At the DFT-r2SCAN level, Sc6Sb2TeSe3 (space group C2/m) shows a ⟨q_Bader⟩(Sc) of 1.57 e, a ⟨q_Bader⟩(Sb) of -1.65 e, a ⟨q_Bader⟩(Te) of -1.35 e and a ⟨q_Bader⟩(Se) of -1.59 e. At the DFT-r2SCAN level, orthorhombic Hf₅ZrRu₆ intermetallic (space group No. 65) shows a ΔE_f of -0.84 eV atom⁻¹. According to r²SCAN+U shifted to the HSE06 gap, monoclinic Co₃(BO₃)(PO₄) (cobalt borate phosphate) (space group No. 8) has a n(0) of 1.75, an electronic part of the relative permittivity (ε_el) of 3.08, a real refractive index (589 nm) of 1.78, a double refraction at long wavelengths of 0.031, an optical birefringence at 589 nm of 0.034 and a constringence of 46. At the DFT-r2SCAN level, rhombohedral Sc₄CuGaAl₂ intermetallic (space group No. 166) shows a d_NN(Sc–Al) of 2.84 Å, a d_NN(Sc–Cu) of 2.86 Å and a d_NN(Sc–Ga) of 2.91 Å. According to DFT-r2SCAN, hexagonal Tm₅Pt₃ intermetallic (space group No. 193) has a number of 5d electrons per thulium atom in filled states of 2.1, a band center ε_5d − E_F of occupied Tm states of -2.52 eV, a number of 5d electrons per platinum atom in filled states of 9.0 and a band center ε_5d − E_F of occupied Pt states of -3.87 eV. According to r²SCAN shifted to the HSE06 gap, monoclinic Cu₂ZrTe₂S (space group No. 12) has a theoretical absorption threshold measured from the band-gap energy of 0.21 eV, a direct absorption onset at α = 10 μm⁻¹ of 1.81 eV, an absorption coefficient at 589 nm from direct transitions of 18 per μm and an ideal solar cell efficiency for a 0.5 μm thick absorber with direct absorption only of 22.3 %. At the DFT-r2SCAN level, Zr6InAl (space group Pm-3) shows a ⟨q_Bader⟩(Zr) of 0.51 e, a ⟨q_Bader⟩(In) of -1.62 e and a ⟨q_Bader⟩(Al) of -1.42 e. According to DFT-HSE06, triclinic C₁₃H₁₈N₄O₂ (space group No. 2) has a theoretical smallest direct band-gap energy E_g,dir of 4.85 eV and a theoretical band gap with SOC of 4.85 eV. At the r²SCAN+rVV10 shifted to the HSE06 gap level, monoclinic cesium lithium cerium sulfide (Cs₂Li₂CeS₄) (space group No. 12) shows a theoretical absorption threshold measured from the band-gap energy of 0.42 eV, a direct absorption onset at α = 10 μm⁻¹ of 2.97 eV, an absorption coefficient at 589 nm from direct transitions of 0.00 per μm and an ideal solar cell efficiency for a 0.5 μm thick absorber with direct absorption only of 10.3 %. At the DFT-r2SCAN level, tetragonal Y₂AgGa₂ intermetallic (space group No. 127) shows a Re(ε) at 633 nm of -4.1 and an ε″(633 nm) of 14. At the r²SCAN+rVV10 level, CaBr2·2H2O (space group C2/m) shows a cell volume per atom of 16.4 Å³/atom. According to DFT-r2SCAN, Na2ZrS3 (space group C2/m) has an electron effective mass m_e* at 12° to [101] of 0.64 m₀, an electron m* (∥ b) of 0.75 m₀ and an electron effective mass m_e* at 10° to [10−1] of 1.4 m₀. According to r²SCAN+rVV10, C8H10Li4O13 (space group C2221) has a number of 1s electrons per hydrogen atom in filled states of 0.5, a centre of gravity of the occupied H 1s states with respect to the top of the valence band of -5.98 eV, a number of 2p electrons per carbon atom in filled states of 2.2, a centre of gravity of the occupied C 2p states with respect to the top of the valence band of -5.60 eV, a number of 2p electrons per oxygen atom in filled states of 4.8 and a centre of gravity of the occupied O 2p states with respect to the top of the valence band of -3.27 eV. According to r²SCAN+rVV10, triclinic C₁₈H₂₄N₁₀O₁₂Zn (space group No. 2) has a m_h* (2° from b) of 12 m₀ and an effective hole mass 24° away from the [1−11] direction of 44 m₀. At the r²SCAN+U level, monoclinic copper manganese oxide (Cu₂MnO₅) (space group No. 12) shows an energy above hull (E_hull) of 192 meV atom⁻¹ and a ρ of 4.25 g/cc. According to DFT-r2SCAN, tetragonal rhodium manganese antimonide (Rh₂MnSb) (space group No. 139) has a magnitude of the Rh spin magnetic moment with spin-orbit coupling of 0.25 Bohr magnetons, a magnitude of the Mn spin magnetic moment with spin-orbit coupling of 3.98 Bohr magnetons and a net spin moment μ_S from a spin-orbit calculation of 4.47 μB per formula unit. According to DFT-r2SCAN, cubic cobalt iridium copper silicide (CoIrCuSi) (space group No. 216) has a number of 3p electrons per silicon atom in filled states of 3.0 and a band center ε_3p − E_F of occupied Si states of -5.30 eV. At the DFT-r2SCAN level, tetragonal LaZrRh intermetallic (space group No. 129) shows an ε_2 at 0.5 eV excluding the intraband (Drude) term of 40, an ε_2 at 0.75 eV excluding the intraband (Drude) term of 20, an ε_2 at 1 eV excluding the intraband (Drude) term of 16, an ε_2 at 1.25 eV excluding the intraband (Drude) term of 23, an ε_2 at 1.5 eV excluding the intraband (Drude) term of 25 and an ε_2 at 2 eV excluding the intraband (Drude) term of 16. At the DFT-r2SCAN level, Sr6Rh2Ag (space group P-31m) shows a Fermi-level DOS projected onto Sr 4d orbitals (per eV per Sr atom) of 0.55, a Fermi-level DOS projected onto Rh 4d orbitals (per eV per Rh atom) of 0.16 and a Fermi-level DOS projected onto Ag 4d orbitals (per eV per Ag atom) of 0.013. At the r²SCAN+rVV10 level, the 155Gd Mössbauer spectrum of GdZrSb (space group I4/mmm) shows a δ(Gd) relative to the SmPd₃ source of 0.53 mm/s, a nuclear quadrupole coupling constant of gadolinium of -3.24 mm/s, a main component V_zz of the EFG tensor at Gd of -7.35 ×10²¹ V/m² and a quadrupole asymmetry parameter for gadolinium of 0.00. At the DFT-r2SCAN level, monoclinic Y₄NiSeS₂ (space group No. 10) shows an absorptive part ε_2 of the interband dielectric function averaged from 800 to 2500 nm of 20. At the DFT-r2SCAN level, Mg3Rh3Zn2B (space group P-62m) shows a colour parameter L* of 75, a CIE 1976 a* coordinate of 5, a yellowness (b*) of -2 and a C* value in CIELAB color space of 5. According to DFT-r2SCAN, Ca2Co2Ge2N (space group C2/m) has a ⟨q_Bader⟩(Ca) of 1.39 e, a ⟨q_Bader⟩(Co) of 0.05 e, a ⟨q_Bader⟩(Ge) of -0.73 e and a ⟨q_Bader⟩(N) of -1.43 e. According to DFT-r2SCAN, monoclinic rubidium chromium rhodium oxide (RbCr₂RhO₈) (space group No. 12) has a number of 2p electrons per oxygen atom in filled states of 4.7 and a centre of gravity of the occupied O 2p states with respect to the top of the valence band of -3.69 eV.